Computed values

Within DFT (PBEsol), the (101) surface of Ca4SiGe [P4/mmm] (12.3 Å film) is found to have an electron affinity (EA) of 2.23 eV.
A neutral O vacancy (site 1 of 3) in GeSi3O8 [Cmmm] (24-atom cell, from the pure elements) was studied in DFT (PBEsol), where its defect formation enthalpy ΔH_f equals 6.49 eV.